DFT results

According to r2SCAN ΔSCF on r2SCAN+rVV10 geometries, a surface Mo atom (bonded to 10 Mo, and to C and O of the adsorbate; 0.1 Å above the adsorbate-free surface's top heavy atom) beside intact adsorbed EtCOOH on pristine Mo(110) (adsorbed at an areal density of 0.89/nm²) (remark: its lab check passed, but had no case like this) has a core-level Mo 3d5/2 binding energy (from the Fermi level, calibrated to one measured line) of 227.79 eV, a core-level Mo 3d5/2 binding-energy shift (relative to the substrate's own line) of -0.11 eV, an initial-state part of the Mo 3d5/2 shift (relative to the substrate's own line) of 0.02 eV and a final-state (screening) part of the Mo 3d5/2 shift (relative to the substrate's own line) of -0.13 eV.